Computed values

formula, space group, system, theory, remark, formation energy [eV]
RhIrO4, Cmmm, "V_Ir⁰ defect, 24-atom supercell, referenced to the pure elements", r2SCAN, doubtful: it includes the strain energy of another functional's geometry, 5.37
InSb, -, "H_i⁰ defect, supercell of 32 atoms, under antimony-rich conditions", LDA, doubtful, 1.27
SnGe7, Pmm2, "Sn_Ge⁰ defect (site 3 of 7), supercell of 32 atoms, under tin-rich conditions", MACE-MPA-0 (machine-learned potential), -, 0.29
rock-salt ZrC, -, "V_Zr⁰ defect, supercell of 32 atoms, under carbon-rich conditions", PET-MAD-S 1.6 (machine-learned potential), -, 6.95
TaWS2Se2, P-6m2, "Ta_W⁰ defect, 24-atom supercell, referenced to the pure elements", LDA, doubtful: it includes the strain energy of another functional's geometry, -1.06
Hg2TeSe, P-4m2, "H_i⁰ defect, 32-atom supercell, referenced to the pure elements", LDA, doubtful: it includes the strain energy of another functional's geometry, 0.29
orthorhombic MgSiN2, Pna2_1, "V_N⁰ defect (site 1 of 2), 32-atom supercell, referenced to the pure elements", r2SCAN, doubtful: it includes the strain energy of another functional's geometry, 5.82
CdZn5O6, R3, "neutral O vacancy (site 3 of 4), 24-atom cell, from the pure elements", PBEsol, -, 3.99
MgGeN2, R3m, "V_N⁰ defect (next to 3 Ge and 1 Mg), 28-atom supercell, referenced to the pure elements", r2SCAN, -, 3.06
Nb2CN, Pmmn, "V_N⁰ defect, 32-atom supercell, referenced to the pure elements", PET-OMAD-S (machine-learned potential), -, 1.42
Si5C3, P-43m, "neutral Si vacancy (next to 4 Si), 32-atom cell, Si-rich", r2SCAN, doubtful, 2.04
Au2Ag, Immm, "Ag_i⁰ defect, supercell of 27 atoms, under silver-rich conditions", PBEsol, doubtful, 5.51
HfTa2C3, P-3m1, "V_C⁰ defect (next to 6 Ta), 24-atom supercell, referenced to the pure elements", PBEsol, -, 0.80
RuAl2, I4/mmm, "Ru_Al⁰ defect, supercell of 27 atoms, under aluminum-rich conditions", rev-vdW-DF2, doubtful: it includes the strain energy of another functional's geometry, 3.71
InAl2N2P, P3m1, "P_N⁰ defect (next to 1 Al), 24-atom supercell, referenced to the pure elements", r2SCAN, -, 1.88
SiGe, P3m1, "Ge_Si⁰ defect (site 1 of 4), supercell of 32 atoms, under germanium-rich conditions", PBE, doubtful: it includes the strain energy of another functional's geometry, 0.18
SiO2, I-4, "V_Si⁰ defect, supercell of 36 atoms, under oxygen-rich conditions", TPSS, doubtful: it includes the strain energy of another functional's geometry, 4.99
YSc2In2N5, C2/m, "V_N⁰ defect (next to 3 In, 1 Sc and 2 Y), 30-atom supercell, referenced to the pure elements", r2SCAN, doubtful, 3.09
K3Au3Sb2, R-3m, "neutral K vacancy (14-fold site), 32-atom cell, from the pure elements", MACE-MPA-0 (machine-learned potential), -, 1.12
Hf4CNS2, P-3m1, "B_i⁰ defect, 32-atom supercell, referenced to the pure elements", LDA, doubtful: it includes the strain energy of another functional's geometry, 1.23
SrIrO3, Cmcm, "neutral Ir vacancy, 30-atom cell, from the pure elements", PBE, -, 2.15
GaAlAs2, Cm, "V_As⁰ defect (site 1 of 4), in-plane biaxial strain of -0.8%, (100) orientation (parent hexagonal {0001}), 32-atom simulation cell, elemental phases as reference", PBEsol, -, 3.14
cubic SrTiO3, Pm-3m, "Sr_Ti⁰ defect, 35-atom supercell, referenced to the pure elements", SevenNet-0 (machine-learned potential), -, 8.35
WMoTe4, P-3m1, "Te_i⁰ defect, 36-atom supercell, referenced to the pure elements", PET-MAD-S 1.6 (machine-learned potential), doubtful: it includes the strain energy of another functional's geometry, 2.27